Formula	Case	Theory	Remark	Lowest-formation-energy charge state across the whole amorphous InGaZnO4 band gap [e]
an O vacancy with added 2 F near the interface of amorphous SiO2 on amorphous InGaZnO4 (model 2)	0.5 Å into the amorphous InGaZnO4 from interface 1	HISS	one site in one model; shallow levels aren't counted	0.00
interstitial H near the interface of amorphous Al2O3 on amorphous InGaZnO4	0.4 Å into the amorphous InGaZnO4 from interface 2, bonded to 1 O at charge +1, bonded to 1 In at charge -1	HISS	one site in one model; shallow levels aren't counted	1
an O vacancy near the interface of amorphous HfO2 on amorphous InGaZnO4	4.1 Å into the amorphous InGaZnO4 from interface 2, at a site bonded to 1 Ga + 3 In	r2SCAN	one site in one model; shallow levels aren't counted; the defect moves or rebonds away from this site; a nearby site is lower; a lower state of another sort isn't counted; a lower structure may be missing	2